| compound | space group | case | functional | remark | result |
|---|---|---|---|---|---|
| hexagonal La2O3 | P-3m1 | Co on La's site, net spin 2 μB at charge -2 and 1 μB at charge -3 | HISS | it has rearranged away from the named sites; a lower electronic state was found; the host also self-traps holes; such values missed their lab check | full width at half maximum of the emission band at 0 K for hole capture at charge -3 0.49 eV |
| β-Si3N4 | P63/m | hydrogen substituting for nitrogen, 2c (threefold axis) N site, charge -2, H relaxed off-site into an interstitial–vacancy pair | r²SCAN | - | distance of the hydrogen atom from its nominal lattice position 1.25 Å |